Simulation summary

r²SCAN run on Fe₄Pt₃Co (P1̄, no. 2) finished: D(E) averaged from about 0.4 eV below to about 0.4 eV above E_F = 0.617 states/eV per atom, near-E_F spin polarization = -62.04 %, highest spin moment of any atom = 3.308 μ_B
optB88-vdW run on Ca2LaRh (Cmcm) finished: D(E) averaged from about 0.4 eV below to about 0.4 eV above E_F = 0.770 states/eV per atom
PBEsol run on Ti3Fe8Al (P3m1), Mg substituting for Ti (next to 1 Al, 12 Fe and 3 Ti), 1 in 9 finished: D(E) averaged from about 0.4 eV below to about 0.4 eV above E_F = 1.117 states/eV per atom, near-E_F spin polarization = -3.48 %, cell spin magnetic moment = 22.82 μ_B, highest spin moment of any atom = 1.356 μ_B
vdW-DF3-opt1 run on Ti₂WNb₂C₅ (R3m, no. 160), substitutional Sn impurity at the Nb site (site 2 of 2), 1 in 8 (remark: doubtful: the cells may differ in a second way, such as a distortion that only some of them made, so their differences needn't come from the stated change) finished: D(E) averaged from about 0.4 eV below to about 0.4 eV above E_F = 0.321 states/eV per atom
rev-vdW-DF2 run on cubic antiperovskite PdCu₃N finished: D(E) averaged from about 0.4 eV below to about 0.4 eV above E_F = 0.121 states/eV per atom
HSE06 run on TiTaCo₂Al₄ (P4mm, no. 99), substitutional Zn impurity at the Al site (next to 4 Co and 4 Ti), 25% Zn finished: D(E) averaged from about 0.4 eV below to about 0.4 eV above E_F = 0.456 states/eV per atom
HSE06 run on Sn2Pt2S3Se5 (P3m1) finished: D(E) averaged from about 0.4 eV below to about 0.4 eV above E_F = 0.093 states/eV per atom
OFR2 run on MoRh₂ (Cmcm, no. 63), neutral Rh monovacancy (next to 4 Mo and 8 Rh), 36-atom cell finished: D(E) averaged from about 0.4 eV below to about 0.4 eV above E_F = 0.822 states/eV per atom
HSE06 run on MgPt5P (P4/mmm), Se substituting for P, 1 in 4 finished: D(E) averaged from about 0.4 eV below to about 0.4 eV above E_F = 0.271 states/eV per atom
r²SCAN run on Co7Ni5 (Pmm2), neutral Ni vacancy (next to 5 Co and 7 Ni), 36-atom cell finished: D(E) averaged from about 0.4 eV below to about 0.4 eV above E_F = 0.965 states/eV per atom, near-E_F spin polarization = -73.83 %, cell spin magnetic moment = 47.95 μ_B, highest spin moment of any atom = 1.952 μ_B
PBEsol run on TiVWMn (F4̄3m, no. 216), substitutional Li impurity at the Mn site, 1 in 8 finished: D(E) averaged from about 0.4 eV below to about 0.4 eV above E_F = 1.132 states/eV per atom
r²SCAN run on 1T-PtSe₂, substitutional Be impurity at the Pt site, 1 in 9 finished: D(E) averaged from about 0.4 eV below to about 0.4 eV above E_F = 0.234 states/eV per atom